Simulation summary

| compound | symmetry | system | theory | remark | E_form [eV] |
|---|---|---|---|---|---|
| In4AsSb3 | I-42m | neutral point defect As_Sb (site 1 of 2), relative to the pure elements, supercell of 32 atoms | r2SCAN meta-GGA | - | -0.14 |
| Y5Ga2Sn | Fmmm | neutral Y vacancy (14-fold site), 32-atom cell, from the pure elements | r2SCAN meta-GGA | - | 1.42 |
| PtNiAl3 intermetallic | P3m1 | neutral point defect v_Al (site 1 of 9), relative to the pure elements, supercell of 45 atoms | PET-OMat-S (machine-learned potential) | - | 2.96 |
| strontium magnesium rhodium germanide (Sr2MgRh4Ge3) | P-4m2 | neutral point defect Ge_Rh (site 2 of 3), relative to the pure elements, supercell of 30 atoms | optPBE-vdW | doubtful: it includes the strain energy of another functional's geometry | 1.92 |
| Ta2CN | P-6m2 | neutral point defect v_N, relative to the pure elements, supercell of 36 atoms | PET-OMat-S (machine-learned potential) | - | 4.05 |
| ruthenium gallium fluoride (RuGaF6) | R-3 | neutral point defect v_Ru, relative to the pure elements, supercell of 32 atoms | r²SCAN+rVV10 | - | 3.85 |
| vanadium zinc nitride (V2ZnN) | P63/mmc | neutral point defect Va_V, relative to the pure elements, supercell of 32 atoms | rev-vdW-DF2 | doubtful: it includes the strain energy of another functional's geometry | 2.10 |
| vanadium aluminum carbide (V3AlC2) | P63/mmc | neutral point defect H_i, relative to the pure elements, supercell of 48 atoms | MACE-MPA-0 (machine-learned potential) | - | 0.15 |